Computed values

compound & symmetry & system & theory & result & lab value \\
\hline
ordered CsAg2Cl2I0.5Br0.5 & Pm & - & DFT-PBEsol & lattice constant a 7.740 Å; lattice constant b 5.754 Å; lattice constant c 8.818 Å; density 4.662 g/cm³; mean distance to the nearest neighbour 2.742 Å; β of the conventional cell 108.4 ° & - \\
4H-silicon carbide & - & input structure: variant 1 in space group P63mc & DFT-PBEsol & lattice constant a 3.080 Å; lattice constant c 10.08 Å; density 3.216 g/cm³; mean distance to the nearest neighbour 1.886 Å; shortest distance from Si to another atom 1.884 Å & a = 3.08 Å (4H, may contain about 1 at% Al, X-ray diffraction), density = 3.2 g/cm³ (4H) \\
strontium yttrium cobalt oxide SrY2CoO5 & Immm & ε_biax = +2.4% in the (001) plane & DFT-PBEsol & lattice constant a 3.711 Å; lattice constant b 5.762 Å; lattice constant c 11.13 Å; density 5.644 g/cm³; mean distance to the nearest neighbour 2.183 Å; shortest distance from O to its first shell of neighbours 1.855 Å & - \\
Co2Sr3O5F2 & I4/mmm & - & PBE+U & lattice constant a 3.810 Å; lattice constant c 22.07 Å & - \\
lithium silver oxide LiAgO & I4/mmm & - & DFT-PBE & lattice constant a 9.279 Å; lattice constant c 3.815 Å; density 5.291 g/cm³; mean distance to the nearest neighbour 1.999 Å & - \\
Zn6CdSe3Te4 & R3m & ε_biax = +2% in the (0001) plane & DFT-r2SCAN & lattice constant a 4.313 Å; lattice constant c 71.99 Å; density 5.379 g/cm³; mean distance to the nearest neighbour 2.564 Å; shortest distance from Te to its first shell of neighbours 2.631 Å; longest distance from Te to its first shell of neighbours 2.807 Å & - \\
ordered Sn0.1Si0.4Ge0.5 & Imm2 & ε_biax = -2% in the (001) plane & DFT-r2SCAN & lattice constant a 3.915 Å; lattice constant b 19.59 Å; lattice constant c 5.736 Å; density 4.486 g/cm³; mean distance to the nearest neighbour 2.397 Å; shortest distance from Si to its first shell of neighbours 2.370 Å & - \\
MgCu4Sn intermetallic & F-43m & under 4 GPa pressure & DFT-PBE & lattice constant a 7.009 Å; density 7.663 g/cm³; mean distance to the nearest neighbour 2.614 Å; shortest distance from Sn to its first shell of neighbours 2.907 Å; longest distance from Sn to its first shell of neighbours 3.035 Å; change in volume -3.610 % & MgCu4Sn (cubic, ordered Cu2Mg (C15) type, F-43m) at ambient pressure: a = 7.044 Å (X-ray diffraction) \\
ordered W0.5Mo0.5S1.5Te0.5 & Imm2 & ε_biax = -2.25% in the (010) plane & PBE+D3(BJ) & lattice constant a 3.162 Å; lattice constant b 25.90 Å; lattice constant c 5.433 Å; density 7.517 g/cm³; mean distance to the nearest neighbour 2.442 Å; shortest distance from Mo to its first shell of neighbours 2.390 Å & - \\
lanthanum gallate & Pm-3m & under 2 GPa pressure & DFT-PBEsol & lattice constant a 3.855 Å; density 7.440 g/cm³; mean distance to the nearest neighbour 2.087 Å; shortest distance from Ga to its first shell of neighbours 1.927 Å; longest distance from Ga to its first shell of neighbours 1.927 Å; change in volume -1.000 % & LaGaO3 (perovskite, Pnma) at ambient pressure: density = 7.208 g/cm³ (from unit-cell volume) \\
FeGe2 & Fmmm & - & DFT-PBEsol & lattice constant a 4.873 Å; lattice constant b 8.215 Å; lattice constant c 8.240 Å; density 8.099 g/cm³; mean distance to the nearest neighbour 2.486 Å & FeGe2 (tetragonal, I4/mcm): density = 7.7 g/cm³ \\
Nb2WMo2 & C2/m & +1.2% uniaxial strain along [010] & DFT-PBEsol & lattice constant a 13.09 Å; lattice constant b 4.543 Å; lattice constant c 2.756 Å; density 11.49 g/cm³; mean distance to the nearest neighbour 2.709 Å; shortest distance from Mo to its first shell of neighbours 2.675 Å & - \\